{"formula": "monoclinic EuNi8Ge3", "sg": "C2/c", "xc": "PBE+U", "maximum local spin moment [μ_B]": 6.660}
{"formula": "tetragonal In2MnTiTe4", "sg": "I-42m", "xc": "DFT-PBEsol", "maximum local spin moment [μ_B]": 3.958}
{"formula": "monoclinic Na2CuF4", "sg": "P21/c", "case": "ε_[010] = +1%, uniaxial", "xc": "SCAN", "maximum local spin moment [μ_B]": 0.775}
{"formula": "monoclinic Li2EuSi6O14", "sg": "C2", "xc": "PBE+U", "maximum local spin moment [μ_B]": 6.740}
{"formula": "NiBrI", "case": "isolated sheet", "xc": "DFT-HSE06", "maximum local spin moment [μ_B]": 1.510}
{"formula": "trigonal Tl2Cr4O9", "sg": "P-3c1", "xc": "PBE+U", "maximum local spin moment [μ_B]": 2.980}
{"formula": "tetragonal KCa2V3O10", "sg": "P4/mmm", "xc": "PBE+U", "maximum local spin moment [μ_B]": 0.000}
{"formula": "NbMo2ReS8", "sg": "P3m1", "case": "-1.5% biaxial strain in the (0001) plane", "xc": "DFT (LDA)", "remark": "doubtful", "maximum local spin moment [μ_B]": 0.005}